DFT results

Formula, Space group, Theory, Density [g/cm³], Energy above competing phases [meV/atom]
PmP2O6Br, "P-1, #2", r²SCAN+rVV10, 4.52, 21